compound, space group, case, functional, magnetic moment [μB per atom], experiment
orthorhombic Mn₂Fe₃Zn₃, Pmmm, -, PBEsol, 1.47, -
YbFe2Ge2, I4/mmm, spins alternating (110) planes, PBEsol, 0.00, -
tetragonal LaMn₂GeSi, I4mm, -, AM05, 0.70, -
SrRuO3, I4/mcm, +1.2% biaxial strain in the (100) plane, PBEsol, 0.34, "unstrained SrRuO3 (orthorhombic perovskite, Pnma): saturation moment per atom = 0.28 μB"